Calculated properties

BaGeS3 (No. 14)
functional: r2SCAN+rVV10
effective electron mass in the b direction: 0.51 m_e
m_e* at 4° from [10−1]: 0.65 m_e
m_e* (29° from a*): 1.7 m_e

BaB4S7 (No. 31)
functional: r²SCAN
electron effective mass m_e* along the a direction: 0.34 m_e
electron effective mass m_e* along the c direction: 0.79 m_e
effective electron mass in the b direction: 4.0 m_e

CsLuFeO3 (No. 63)
functional: r2SCAN+U
effective electron mass in the b direction: 0.84 m_e
electron effective mass m_e* along the c direction: 0.88 m_e
electron effective mass m_e* along the a direction: 1.1 m_e

Ba4Nd2Cu2O9 (P-4n2)
functional: r²SCAN
electron effective mass m_e* along the c direction: 1.1 m_e

CdICl2 (No. 2)
functional: r2SCAN+rVV10
effective electron mass along a direction 3° from [010]: 0.23 m_e
effective mass of electrons at an angle of 3° to the crystallographic a axis: 5.0 m_e
effective electron mass along c*: 19 m_e

KZn4As3 (No. 166)
functional: r²SCAN
m_n* parallel to the (001) plane: 0.089 m_e
electron effective mass m_e* along the c direction: 1.1 m_e

C10H24Cl2GeP2 (No. 15)
functional: r2SCAN+rVV10
conduction-band effective mass along the [10−1] axis: 1.0 m_e
effective electron mass in the b direction: 2.0 m_e
m_e* at 8° from [101]: 9.2 m_e

MgMn2(PO4)2 (No. 2)
functional: r2SCAN+U
effective electron mass along a direction 14° from [010]: 0.48 m_e
m_e* at 15° from [101]: 0.53 m_e
m_e* at 22° from [1−1−1]: 0.54 m_e